Calculated properties

At the r²SCAN level, Ag2GaAsSe4 (I-4) shows an energy at which optical absorption first reaches 10 per micrometre of 1.464 eV, a reflectance at 589 nm of 36.22 %, a refractive index at 589 nm of 3.522, an optical constant k at λ = 589 nm of 1.280, a refractive index at 193 nm of 1.997 and an optical constant k at λ = 193 nm of 1.884.
At the GGA-PBEsol level, ZnGeF6 (P-31c) shows an energy at which optical absorption first reaches 10 per micrometre of 5.564 eV, a reflectance at 589 nm of 4.787 %, a refractive index at 589 nm of 1.560, an optical constant k at λ = 589 nm of 0.000, a refractive index at 193 nm of 1.800 and an optical constant k at λ = 193 nm of 0.329.
At the r²SCAN level, InAlW2O8 (P-3m1) shows an energy at which optical absorption first reaches 10 per micrometre of 4.158 eV, a reflectance at 589 nm of 11.91 %, a refractive index at 589 nm of 2.054, an optical constant k at λ = 589 nm of 0.000 and a refractive index at 193 nm of 1.997.
At the LC-ωPBE level, CdBe2S3 (Cc) shows an energy at which optical absorption first reaches 10 per micrometre of 9.479 eV, a reflectance at 589 nm of 9.634 %, a refractive index at 589 nm of 1.900, an optical constant k at λ = 589 nm of 0.000, a refractive index at 193 nm of 2.091 and an optical constant k at λ = 193 nm of 0.000.
At the mTASK level, CsAgCdTe2 (I-4m2) shows an energy at which optical absorption first reaches 10 per micrometre of 3.561 eV, a reflectance at 589 nm of 17.29 %, a refractive index at 589 nm of 2.423, an optical constant k at λ = 589 nm of 0.001, a refractive index at 193 nm of 2.385 and an optical constant k at λ = 193 nm of 1.867.
According to evGW0@r2SCAN, SrCaSn2O6 (P4/mmm) has an energy at which optical absorption first reaches 10 per micrometre of 5.881 eV, a reflectance at 589 nm of 8.823 %, a refractive index at 589 nm of 1.845, an optical constant k at λ = 589 nm of 0.000, a refractive index at 193 nm of 2.120 and an optical constant k at λ = 193 nm of 0.186.
At the B1WC level, MoO3-II (P2_1/m) (+4.5% [100]/[010] shear strain) shows an energy at which optical absorption first reaches 10 per micrometre of 4.255 eV, a reflectance at 589 nm of 17.47 %, a refractive index at 589 nm of 2.436, an optical constant k at λ = 589 nm of 0.000, a refractive index at 193 nm of 1.867 and an optical constant k at λ = 193 nm of 1.716. In experiments on unstrained MoO3 (Pnma), the refractive index is 2.3.
At the BEEF-vdW level, Ag2BiSbS2Cl4 (Amm2) shows an energy at which optical absorption first reaches 10 per micrometre of 2.442 eV, a reflectance at 589 nm of 27.57 %, a refractive index at 589 nm of 3.206, an optical constant k at λ = 589 nm of 0.129, a refractive index at 193 nm of 1.518 and an optical constant k at λ = 193 nm of 1.503.